Simulation summary

- tetragonal LiAgBe2P2 [No. 99]: GGA-PBE energy of mixing from LiBeP and AgBeP in the P4/nmm structure -9.740 meV/atom